| formula | symmetry | case | functional | remark | result |
|---|---|---|---|---|---|
| diamond cubic Si | No. 227 | Ga_Si–Ga_Si center, total magnetic moment 0 μB for q = 0 and 1 μB for q = -1 | HSE06 + one-dimensional multiphonon theory | from an extrapolated curve; such values missed their lab check badly, and real capture can be far faster | electron capture cross-section σ_n at room temperature via direct multiphonon emission, defect charge q = 0 before capture 3.5e-16 cm²; electron capture cross-section σ_n at 150 K via direct multiphonon emission, defect charge q = 0 before capture 1.9e-16 cm²; electron capture cross-section σ_n at 450 K via direct multiphonon emission, defect charge q = 0 before capture 3.9e-16 cm²; electron capture coefficient C_n at room temperature by direct multiphonon capture, initial charge state 0 7.2e-09 cm³/s; activation energy of the electron capture cross-section near 300 K, charge state 0 0.01 eV |
| β-CSi | - | Zn_Si center, total magnetic moment 1 μB for q = -1 and 0 μB for q = -2 | HSE06 + one-dimensional multiphonon theory | such values missed their lab check badly, and real capture can be far faster | electron capture cross-section σ_n at room temperature via direct multiphonon emission, defect charge q = -1 before capture 4.4e-19 cm²; electron capture cross-section σ_n at 150 K via direct multiphonon emission, defect charge q = -1 before capture 9.1e-20 cm²; electron capture cross-section σ_n at 450 K via direct multiphonon emission, defect charge q = -1 before capture 1.1e-18 cm²; electron capture coefficient C_n at room temperature by direct multiphonon capture, initial charge state -1 9.2e-12 cm³/s; activation energy of the electron capture cross-section near 300 K, charge state -1 0.06 eV |